DFT results

C4H9Cl2F3O3PTeSb [P2_1/c, #14] was studied in rVV10, where its volume equals 13.1 A^3/atom.
Within GGA-PBEsol, BiAc2Li4Cs2Sb3 [Cm, #8] is found to have a hole eff. mass (directional harmonic avg.) of 0.254 m_e.
PdNO2F6 [Cmmm, #65] was studied in rev-vdW-DF2, where its total magnetic moment per atom equals 0.10 μ_B/atom.
Within rev-vdW-DF2, silver cyanide [R3m, #160] (ε_biax = +0.5% in the (11-20) plane) is found to have an electron band mass of 0.64 m_e.